Calculated properties

According to DFT (r2SCAN), an H atom (neighbours Ga at 1.56 Å (which has 3 O); nearest O at 2.77 and 2.97 Å) at an O vacancy holding one H (charge 0; as H on metal; the missing O was bonded to 1 Ga and 2 Zn; nearest metals Ga at 1.7 Å, Zn at 2.8 Å, Zn at 2.8 Å, In at 3.0 Å and In at 3.6 Å) in low-density amorphous structure of InGaZnO4 at 4.75 grams per cubic centimetre (remark: a learned potential made the glass; this form is never the stable one in HSE06) has a s-orbital spin population in the atom's PAW sphere of 0.004 electrons.